First-principles data

r2SCAN+rVV10 gives interstitial Ag in 2H-MoTe2 (P63/mmc) a distance from the Ag atom to its nearest neighbour, Te (charge +1) of 2.81 Å and a distance from the Ag atom to its nearest neighbour, Te (charge 0) of 2.81 Å.